crystal	case	method	remark	thermochemical threshold energy at 0 K [eV]
gas-phase dissociative electron attachment e⁻ + ZnEt(NHMe) → Zn(NHMe)⁻ + C2H5	-	ωB97M-V//ωB97X-D3(BJ)	not checked against measurements	1.72
gas-phase ion-pair formation e⁻ + Mo(NtBu)Cl2 → Mo(NtBu)Cl⁺ + Cl⁻ + e⁻	-	PBE0-D3(BJ)//ωB97X-D3(BJ)	not checked against measurements	7.99
dissociative (e,2e) ionization of gas-phase Hf(SiH₃)Cl₃ to SiH₃⁺ and neutral HfCl₃	-	PBE0-D3(BJ)//ωB97X-D3(BJ)	not checked against measurements	10.84
the gas-phase dissociative ionization e⁻ + MoF3Cl3 → MoF3Cl2⁺ + Cl + 2 e⁻	-	ωB97M-V//ωB97X-D3(BJ)	not checked against measurements	11.08
gas-phase dissociative electron attachment e⁻ + GeHMe3 → GeHMe2⁻ + CH3	-	CCSD(T)//ωB97X-D3(BJ)	not checked against measurements	2.15
the gas-phase ion-pair formation e⁻ + SbOBr2 → SbBr2⁺ + O⁻ + e⁻	-	ωB97M-V//ωB97X-D3(BJ)	not checked against measurements	9.57
the gas-phase dissociative ionization e⁻ + SO2Br2 → SO2Br + Br⁺ + 2 e⁻	-	B2GP-PLYP-D3(BJ)//ωB97X-D3(BJ)	not checked against measurements	13.44
gas-phase dissociative ionization e⁻ + Cu(acac) → Cu + acac⁺ (rearranged) + 2 e⁻	acac: acetylacetonato	r²SCAN-D4//ωB97X-D3(BJ)	not checked against measurements	11.89